Calculated properties

crystal; case; functional; remark; result
H-terminated Si(001)-(2×1); band of the antisymmetric B-H stretch of BH2 bonded to two Si (one mode per cell) at the reacting site after the step BH3(g) + H* → BH2* + H2(g) (at a surface Si atom), 2.4 nm² cell; rev-vdW-DF2; the product may have lower forms; harmonic frequency 2484 cm^-1
α-cristobalite SiO2(101) with 4.9 single silanols per nm²; band of the rock of SiH3 bonded to O (2 modes per cell) at the reacting site after the step Hf-O-H* + SiH3(NiPr2) → Hf-O-SiH3* + HNiPr2 (earlier: HfCl4 binds at O-H and loses Cl as HCl, then H2O replaces the grafted group's Cl with OH, releasing HCl (three times)), 1.6 nm² cell; r2SCAN+rVV10; "such values missed their lab check in r2SCAN+rVV10; the product may have lower forms"; "intensity-weighted centroid of the harmonic frequencies 738 cm^-1; ν̃_harm with H replaced by ²H 562 cm^-1"